compound	symmetry	functional	result
MgPt2Au intermetallic	I4/mmm, tetragonal	r²SCAN	platinum electric field gradient (V_zz) 10.7 ×10²¹ V/m²; Pt-site field-gradient asymmetry parameter 0.00
Ni5RuPt4 intermetallic	P4/mmm, tetragonal	r²SCAN	ruthenium electric field gradient (V_zz) 0.39 ×10²¹ V/m²; abs(C_Q) for Ru 4.30 MHz; highest Ru NQR frequency 1.29 MHz